Computed values

* amorphous In-Ga-Zn oxide (In:Ga:Zn = 3:2:1), In atom (bonded to 6 O; 3.60 Å from the defect) at an O vacancy holding one H (charge -1; as H on metal; the missing O was bonded to 2 In and 2 Ga; nearest metals Ga at 1.7 Å, Ga at 1.9 Å, In at 2.9 Å, In at 3.4 Å and In at 3.4 Å): DFT-r2SCAN (remark: such values missed their lab check, which had only other elements; a learned potential made the glass; it may ionize in a larger cell; metals trap two of the electrons, and in HSE06 such forms are almost never as stable as charge +1; includes a lasting rearrangement of the glass) ¹¹⁵In quadrupolar coupling constant C_Q -350 MHz, η (EFG) 0.51
* Cl-covered Ge(111), reaction GeCl2(g) + Cl* → GeCl3* (insertion in a surface bond) at a surface Ge atom, 1.25 nm² cell: HSE06-D3(BJ)//r²SCAN+rVV10 with a CCSD(T) cluster correction (remark: not checked against measurements) binding energy before reaction (negative if bound) -0.37 eV, E_rxn (product vs. separated reactants) -0.25 eV